At the r2SCAN on r2SCAN+rVV10 geometries level, intact adsorbed benzaldehyde on a-SiO2 (4.1 Si-CH3/nm²) (adsorbed at an areal density of 0.69/nm²) (remark: one small patch, and a learned potential made the glass; at best metastable, as a reacted form is lower) shows a shift of the vacuum level by the adsorbate (relative to the adsorbate-free surface) of -0.16 eV.